DFT results

Calculations on a Zn atom (with a share of the trapped electrons; neighbours O at 1.90, 1.97 and 2.48 Å; nearest metal Zn at 2.68 Å; 1.4 Å from the defect) at an O vacancy (charge 0; the missing O was bonded to 1 In and 2 Zn; nearest metals Zn at 1.4 Å, In at 1.7 Å, Zn at 1.8 Å, In at 3.2 Å and Zn at 3.5 Å) in amorphous InGaZnO4 (cooled at 270 K/ps) with r2SCAN (remark: such values missed their lab check; a learned potential made the glass; the structure isn't a minimum in HSE06) yield a quadrupole coupling C_Q of ⁶⁷Zn of 41.3 MHz and a field-gradient asymmetry η of 0.35.